{"formula": "Pb3S2Se", "sg": "Immm", "case": "(100) surface, 6.3 Å film", "xc": "LDA", "WF [eV]": 4.6}
{"formula": "Ta2VC2", "case": "(11-20) film, about 9 Å thick (on the ordered crystal's own axes), with Nb for the outermost Ta", "xc": "HSE", "remark": "doubtful: the cells may be in different spin or electronic states, so their differences needn't come from the stated change", "WF [eV]": 3.5}